{"formula": "Mg2TiRh4In", "sg": "P4/mmm", "case": "neutral In vacancy, 32-atom cell, from the pure elements", "xc": "DFT (PBEsol)", "defect formation energy [eV]": 3.92}
{"formula": "Pt3Au2", "sg": "P-3m1", "case": "neutral carbon interstitial, Au-rich environment, 35 atoms per supercell", "xc": "OFR2", "remark": "doubtful: it includes the strain energy of another functional's geometry", "defect formation energy [eV]": 0.71}
{"formula": "Pt3Ni5Ge5Si3", "sg": "Cm", "case": "neutral nickel on the germanium site (site 2 of 4), 32-atom cell, μi = μi(pure element)", "xc": "HSE06 hybrid DFT", "remark": "doubtful: it includes the strain energy of another functional's geometry", "defect formation energy [eV]": 1.53}
{"formula": "Hf2CoCu3Al2", "sg": "P3m1", "case": "neutral aluminum vacancy (next to 3 Co and 3 Cu), 32-atom cell, μi = μi(pure element)", "xc": "PET-OMat-S (machine-learned potential)", "defect formation energy [eV]": 3.08}